At the DFT-LDA level, MgSnO2 (P4mm) shows an energy relative to the Imma order of 24.04 meV/atom.